r2SCAN-L run on CaHgGe in P63/mmc (remark: doubtful: it includes the strain energy of another functional's geometry) finished: formation enthalpy = -0.4 eV atom⁻¹
PET-MAD-S 1.6 (machine-learned potential) run on TaTiSi in P4/nbm, 2 + 2 superlattice finished: formation enthalpy = -0.7 eV atom⁻¹
DFT-r2SCAN run on PtRhIn4 in P4/mmm, superlattice period 1 + 1 finished: formation enthalpy = -0.5 eV atom⁻¹
DFT-r2SCAN run on Fe2SiSe in Cmcm finished: formation enthalpy = 0.0 eV atom⁻¹